Crystal, Space group, System, Method, Highest spin moment of any atom [Bohr magnetons]
NiY2F8(1 1 0), C2/m, 11.0-Å-thick slab, r²SCAN, 1.751